Computed values

[RPBE] nickel (Fm-3m, cubic), pure shear stress on the (110) plane in the [001] direction (remark: not checked against measurements; in PBEsol an instability sets in before the peak): engineering shear strain γm corresponding to the stress maximum = 29.4 %
[RPBE] aluminium antimonide (F-43m, cubic), pure shear stress on the (111) plane in the [1-10] direction (remark: not checked against measurements): engineering shear strain γm corresponding to the stress maximum = 28 %
[PBEsol] niobium(III) nitride (Fm-3m, cubic), pure shear stress on the (111) plane in the [-1-12] direction (remark: not checked against measurements; in r2SCAN the structure is unstable, or nearly so, even before it's strained; earlier instabilities weren't tested): engineering shear strain γm corresponding to the stress maximum = 30.2 %
[PBEsol] Pd2Si (P-62m), Fe2P-type structure, in shear on (01-10) along [0001], other stresses relaxed (remark: not checked against measurements; in r2SCAN an instability sets in before the peak): engineering shear strain γm corresponding to the stress maximum = 15.8 %